DFT results

| Compound | Space group | System | Method | Calculated band gap E_g [eV] |
|---|---|---|---|---|
| TlGeBr2Cl | Cm | - | HSE06 hybrid DFT | 1.37 |
| CN₂O₂Y₂ | P3̄m1 | - | HSE06 hybrid DFT | 5.23 |
| LiO₄Re | P2/c | - | r2SCAN+rVV10 | 2.86 |
| AuB₄Ti₃ | P6̄m2 | - | r2SCAN meta-GGA | 0.00 |
| AlBr₄Li | I4̄ | - | HSE06 hybrid DFT | 5.77 |
| BaCs₂HgSb₂ | Pmc2₁ | - | r2SCAN+rVV10 | 0.18 |
| K2Te3 | Immm | - | HSE06 hybrid DFT | 1.28 |
| Lu2AgCuTe4 | P2/m | - | HSE06 hybrid DFT | 1.26 |
| ZnBe2Se3 | Imm2 | - | HSE06 hybrid DFT | 3.39 |
| Cs₄Sn₂Te₇ | C2/c | - | r2SCAN+rVV10 | 1.51 |
| KY(CO3)F2 | R3m | start: r²SCAN | GW (G₀W₀@r2SCAN) | 9.28 |
| MoNaO₆V | P3 | - | HSE06 hybrid DFT | 4.36 |
| BaPd3Zn2 | P6/mmm | - | r2SCAN meta-GGA | 0.00 |
| CeIKO₆ | P312 | - | HSE06 hybrid DFT | 3.71 |
| GeSb₂Te₄ | R3m | - | HSE06 hybrid DFT | 0.43 |
| K2MgH4 | I4/mmm | - | HSE06 hybrid DFT | 4.54 |